| crystal | symmetry | theory | result |
|---|---|---|---|
| Y4Se3STe2 | C2, No. 5 | hybrid DFT (HSE06) | density ρ 4.617 g/cm³; mean nearest-neighbor separation 2.831 Å; cell length a 6.988 Å; b-axis lattice constant 13.46 Å; c lattice constant 6.987 Å; conventional unit-cell parameter β 105.7 ° |
| TaIrPtNi | Pmmm, No. 47 | DFT (r2SCAN) | density ρ 18.26 g/cm³; mean nearest-neighbor separation 2.683 Å; cell length a 3.769 Å; b-axis lattice constant 3.819 Å; c lattice constant 3.961 Å; ⟨d⟩ from the Ta site to its 12 NNs 2.723 Å |